Compound  Symmetry  Method  Volume [Å^3/atom]
C20H12Cl4N2  P21/c  r2SCAN+rVV10  12